Task: estimate the DFT-HSE06 result for a hafnium substitutional on yttrium in C-type Y$_2$O$_3$ (minimum-energy configuration at every charge state) (remark: not checked against measurements).
Answer: lowest eigenvalue of the elastic dipole tensor in charge state -1, with the Fermi level at the VBM (positive for lattice expansion) -4.4 eV, intermediate principal component of the defect elastic dipole in charge state -1, Fermi energy at the valence-band maximum, positive for a defect that expands the host 0.6 eV and P$_1$ in the -1 charge state for E$_F$ = E$_v$ (elastic dipole principal values ordered P$_1$ ≥ P$_2$ ≥ P$_3$, positive for dilatation of the crystal) 3.0 eV

Q: What does LAK on r2SCAN geometries give for an O atom (bonded to 1 In, 1 Ga and 2 Zn; to 2 In and 2 Zn without the defect; 1.78 Å from the defect) at an O vacancy holding one H (charge -1; as H on metal; the missing O was bonded to 2 In and 1 Zn; nearest metals In at 2.0 Å, In at 2.1 Å, Zn at 2.4 Å, Ga at 2.8 Å and Ga at 2.9 Å) in amorphous form of InGaZnO$_4$ (remark: such values missed their lab check; a learned potential made the glass; metals trap two of the electrons, and in HSE06 such forms are almost never as stable as charge +1)?
A: The ¹⁷O NMR quadrupolar coupling parameter C_Q is 2.16 MHz.

Q: What does optB88-vdW//rev-vdW-DF2 give for the reaction AlH3(N(CH3)3)* → AlH3* + N(CH3)3* on Al/Ni-terminated NiAl(110) precovered with 3.7 (Cp) per nm² (A = 1.64 nm²) (remark: the same calculation in rev-vdW-DF2 missed its lab check on clean surfaces' barriers; only an estimate, as no saddle converged)?
A: The intrinsic activation energy of the surface step, from the adsorbed reactant is 0.60 eV and the transition-state energy relative to the gas-phase reactant is -0.40 eV.

Q: What does B2GP-PLYP-D3(BJ)//ωB97X-D3(BJ) give for the gas-phase electron-impact dissociative ionization e + TiHF → TiH⁺ + F + 2e (remark: not checked against measurements)?
A: The thermochemical threshold at 0 K is 12.88 eV.

Q: What does r2SCAN+rVV10 give for the etch step (*Ge)2GeF2 + HF(g) + H2O(g) → (*Ge)GeF3 + *GeH + H2O(g) (HF breaking the Ge-Ge back bond, with H2O as the proton's relay; once the site has reacted with 1 HF) on Si$_{0.5}$Ge$_{0.5}$(100)-(2×1) surface, each dimer atom capped by one H (cell area 1.22 nm²) (remark: one random arrangement of the alloy)?
A: The ω$_{imag}$ at the TS, lower bound on its absolute value is 254 cm⁻¹.

Task: estimate the r2SCAN+rVV10 result for a C atom (bonded to 3 C, and to Ti of the surface) of intact adsorbed Pt(MeCp)Me3 on clean (001)-oriented C54 TiSi$_2$ surface (adsorbed at an areal density of 0.64/nm²) (remark: the thin slab distorts; the surface is metastable, as it has a lower form; partly dissociated, with a bond stretched by over 18%; at best metastable, as a reacted form is lower).
Answer: smallest bonded C–C distance 1.40 Å, longest C–C bond length 1.49 Å, C–Ti(surf) bond length 2.52 Å and vertical distance above the highest heavy atom of the adsorbate-free surface 2.6 Å

Task: estimate the DFT-r2SCAN result for an In atom (bonded to 5 O; 3.98 Å from the defect) at interstitial H (charge -1; as H on metal; nearest metals In at 1.8 Å, Zn at 2.3 Å, Zn at 2.7 Å, Zn at 2.9 Å and Zn at 3.0 Å) in indium zinc oxide (amorphous, 1 In per 1 Zn) (remark: not checked against measurements; a learned potential made the glass; usually not the lowest form at this charge; includes a lasting rearrangement of the glass; without the cell's charged background, about 0.2 eV higher per unit of positive charge; with the core hole its sign may differ).
Answer: initial-state In 1s binding energy relative to the average for indium in the defect-free film 0.14 eV and In 1s binding energy shift without final-state effects, relative to the same atom in the absence of the defect 0.07 eV

Q: What does transition-state theory on rev-vdW-DF2//r2SCAN+rVV10 give for (ethylcyclopentadienyl)(pyrrolyl)ruthenium adsorbed on a-WO$_3$ with 4.1 OH/nm² (W native oxide model) (cell footprint 1.46 nm², gas pressure set to 10 Pa) (remark: not checked against measurements; one patch of a glass that a learned potential made)?
A: The log10 of the equilibrium fractional coverage by the intact molecule at 250 °C, ignoring reactions is -3.1.

Q: What does CCSD(T)//PBE0-D3(BJ) give for the gas-phase reaction Si(CH3)3(N(CH3)2) → Si(CH2)(CH3)(N(CH3)2) + CH4 (remark: the same calculation in ωB97M-V missed its lab check on main-group barriers)?
A: The one-step enthalpy of activation, 298 K is 349.8 kJ/mol.

Q: What does transition-state theory on r2SCAN-D4//PBE0-D3(BJ) give for the gas-phase reaction HfEtCl3 → HfHCl3 + C2H4 (remark: not checked against measurements; the saddle lies below the separated products)?
A: The log10 k∞ (s⁻¹) at 200 °C is -2.1, the log10 k∞ (s⁻¹) at 300 °C is 0.5 and the log10 k∞ (s⁻¹) at 400 °C is 2.3.

Q: What does DD-r2SCAN give for a gallium-on-nitrogen antisite defect in GaN (total spin moment of 3 μB in the +1 charge state and 2 μB in the 0 charge state) (remark: from an extrapolated curve; such barriers missed their lab check, and real ones can be far lower)?
A: The classical barrier for electron capture at charge state +1 (configuration-coordinate diagram) is 0.21 eV.

Q: What does rev-vdW-DF2//r2SCAN+rVV10 give for the ligand transfer O* + SO2Cl2 → O-SO2Cl* + Cl*, which hands Cl to a top Zr atom (originally bonded to 6 O) on bare monoclinic ZrO2(-111) (1.33 nm² cell) (remark: not checked against measurements)?
A: The adsorption energy E$_{ads}$ prior to reaction, with negative values for exothermic adsorption is -0.73 eV and the E(product) − E(separated reactants) is -2.89 eV.

Task: estimate the DFT-HSE06 result for the carbon–fluorine complex (C$_\text{O}$–F$_\text{O}$) in monoclinic HfO$_2$ (P2$_1$/c) (charge +2, spin 1/2, on the O site with 3 Hf at a mean 2.08 Å and the O site with 3 Hf at a mean 2.08 Å, about C1 symmetry, nucleus: F with 3 Hf at 2.15 to 2.25 Å, part of the defect, 2.74 Å from the atom with the most spin) (remark: in a test radical the isotropic part was over 25% off the all-electron value).
Answer: smallest-magnitude principal value of the ¹⁹F hyperfine tensor 51.9 MHz, principal fluorine-19 hyperfine coupling of intermediate magnitude 52.5 MHz, ¹⁹F principal hyperfine coupling constant (largest in magnitude) 103 MHz and core-polarization contribution to the isotropic ¹⁹F hyperfine constant -9.41 MHz

Q: What does B2GP-PLYP-D3(BJ)//ωB97X-D3(BJ) give for the dissociation of an isolated C$_2$H$_3$ molecule into C$_2$H$_2$ and H⁻ upon capture of a free electron (parent molecule: vinyl radical) (remark: not checked against measurements)?
A: The thermochemical threshold at 0 K is 0.94 eV.

Task: estimate the rev-vdW-DF2 result for one Ge atom filling a single Al vacancy 2.5 Å beneath the Al/Sc-terminated (111) facet of Al$_3$Sc (remark: this method missed its lab check on pure metals).
Answer: substitution energy of Ge for Al relative to bulk Ge and bulk Al -0.16 eV and seg. energy (ref. like site at depth 4.9 Å, negative favors this site) -0.16 eV

Q: What does B2GP-PLYP-D3(BJ)//ωB97X-D3(BJ) give for the gas-phase ion-pair formation e⁻ + HfCp(NMe2)2 → HfCp(NMe2)⁺ (rearranged) + NMe2⁻ + e⁻ (remark: not checked against measurements)?
A: The thermochemical threshold at 0 K is 8.98 eV.

Q: What does harmonic transition-state theory on rev-vdW-DF2 give for scission of chemisorbed RuF5 into adsorbed RuF4 and adsorbed F on CsCl-type RuSi(110) with Ru/Si termination (remark: this method missed its lab check on barriers)?
A: The log10(k$_f$/s⁻¹) at 200 °C is 4.6, the log10(k$_f$/s⁻¹) at 300 °C is 5.6, the log10(k$_f$/s⁻¹) at 400 °C is 6.3, the common logarithm of the rate constant of the back reaction in s⁻¹ per site, at 300 °C and unit coverages is 1.5 and the log10 of the reactive sticking probability at 300 °C is 0.0.

Q: What does ωB97X-D3(BJ) give for gaseous Hf(OEt)4 (name: tetraethoxohafnium)?
A: The net Hirshfeld charge on the Hf atom is 0.85 e and the Hirshfeld charge on each ethoxo ligand is -0.21 e.

Q: What does rev-vdW-DF2 give for the reaction N(CH3)2* + N2H4* → HN(CH3)2* + NH2NH* on Mo/N-terminated β-Mo2N(001) (remark: not checked against measurements)?
A: The energy change of the surface reaction, each species adsorbed on its own is -0.59 eV.

Q: What does r2SCAN+rVV10 give for the reaction Ru(EtCp)(dmpd) → C14H19Ru* + H* (by C-H scission, with the H going to the surface's N; Ru(EtCp)(dmpd) = (2,4-dimethylpentadienyl)(ethylcyclopentadienyl)ruthenium) on pristine TiN(100) (supercell area of 1.16 nm²)?
A: The d$_{TS}$(H–N) of the bond formed in the reaction is 1.29 Å, the C–H separation at the saddle point for the bond that breaks is 1.45 Å and the lower bound on the imaginary frequency along the reaction coordinate at the transition state is 1256 cm⁻¹.

Task: estimate the r2SCAN+rVV10 result for the reaction Ru(PhEt)(Et-chd) → Ru(PhEt)* + Et-chd (Ru(PhEt)(Et-chd) = (1-ethyl-1,4-cyclohexadiene)(ethylbenzene)ruthenium) at a full inhibitor layer of trimethoxy(propyl)silane (bound by Si(nPr)(OMe)3 + H* → SiC5H13O2* + CH4O; 2.8 per nm²) on amorphous SiO$_2$ surface bearing 4.1 OH groups per nm² (supercell area of 1.45 nm²) (remark: not checked against measurements; crowded by its periodic images; from a constrained structure, not a true saddle; one patch of a glass that a learned potential made; the slab has a lower form).
Answer: transition-state energy relative to the adsorbed state 6.00 eV

Q: What does LAK on r2SCAN geometries give for an O atom (of a hydroxyl; neighbours Ga at 1.89 Å (which has 4 O), Ga at 2.05 Å (5 O); H at 1.008 Å; 1.01 Å from the defect) at interstitial H (charge -1; as a hydroxyl; nearest metals Ga at 2.3 Å, Ga at 2.5 Å, Ga at 2.6 Å, Zn at 3.1 Å and Zn at 3.1 Å) in gallium zinc oxide (amorphous, 1 Ga per 2 Zn) (remark: such values missed their lab check; a learned potential made the glass; metals trap two of the electrons, and in HSE06 such forms are almost never as stable as charge +1)?
A: The ¹⁷O NMR quadrupolar coupling parameter C_Q is 5.42 MHz and the η$_Q$ is 0.42.

Task: estimate the r2SCAN ΔSCF on r2SCAN+rVV10 geometries result for a C atom (bonded to 2 H, O and C; one of 4 alike) of intact adsorbed Si(OEt)4 on uncovered (111) face of iridium (adsorbed at an areal density of 0.98/nm²) (remark: its lab check passed, but had no case like this).
Answer: BE(C 1s) relative to the Fermi edge with single-line experimental calibration 286.11 eV

Task: estimate the DFT-r2SCAN result for Ti-substituted ZrO$_2$ (monoclinic, P21/c) with a Ti cation fraction of 12.5% (lattice-matched to the polar phase's (001) plane under 0% biaxial strain, own minimum-energy orientation, cation disorder from a single Zr$_{28}$Ti$_4$O$_{64}$ SQS) (remark: not checked against measurements).
Answer: tr(ε^S)/3 (static, relative) 23.3, static permittivity normal to the film at fixed strain, with its long axis along the film's normal and its twofold axis in the film's plane 18.3, average ion-clamped dielectric constant ε$_∞$ 5.11, minimum principal static dielectric constant (clamped, constant strain) 17.7, intermediate principal static dielectric constant at constant strain 25.5 and highest principal static relative permittivity at constant strain 26.7